{"compound": "non-crystalline In2O3", "system": "O atom (bonded to 4 In; 3.10 Å from the defect) at an O vacancy with one H 2.5 Å away (charge -1; as H on metal; the missing O was bonded to 3 In; the metals nearest to the vacant site are In at 1.7 Å, In at 2.0 Å, In at 2.5 Å, In at 3.3 Å and In at 4.0 Å)", "method": "LAK on r2SCAN geometries", "remark": "such values missed their lab check; a learned potential made the glass; it may ionize in a larger cell; metals trap two of the electrons, and in HSE06 such forms are almost never as stable as charge +1", "¹⁷O NMR quadrupolar coupling parameter C_Q [MHz]": 1.60}
{"compound": "Al3InP4", "space_group": "P-43m, #215", "system": "Cu in an interstitial position, ordered alloy, elemental reference states for all atomic chemical potentials", "method": "HSE06", "remark": "a lower state may be missing; not checked against measurements", "ΔHf (EF = E_VBM + Eg/2) [eV]": 0.87, "equilibrium charge state for a mid-gap Fermi level [e]": 1, "E_form at the VBM (q = +1) [eV]": -0.33}
{"compound": "amorphous In-Ga oxide (In:Ga = 2:1)", "system": "O atom (bonded to 2 In and 2 Ga at 1.86 to 2.39 Å), defect-free, quenched sample 4", "method": "r2SCAN with semicore states", "remark": "such values missed their lab check; a learned potential made the glass", "¹⁷O NMR quadrupolar coupling parameter C_Q [MHz]": -3.83}
{"compound": "free-standing (011) slab of polar orthorhombic (Pca21) Hf0.5Zr0.5O2 with 8 cation layers", "system": "[001] polar axis, Hf and Zr on alternating atomic planes, NH3 adsorbed on both surfaces at 3 per 37 Å² each", "method": "r2SCAN+rVV10", "remark": "not checked against measurements; includes the effect of the field from its faces' net charge; the bare film is only metastable; it may have no barrier to the lower form; only metastable", "E_ads per NH3 on the clean slab (negative if exothermic) [eV]": -1.144}